First-principles data

ZnO, doped with 10^18 cm⁻³ Li, grown at 1100 °C with anion share 0.3 by r2SCAN → EF (T = 300 K) 1.16 eV, common logarithm of the compensating charge per cubic centimetre 17.93, log10 of the solubility limit in cm⁻³ 20.70, supersaturation in energy terms -0.596 eV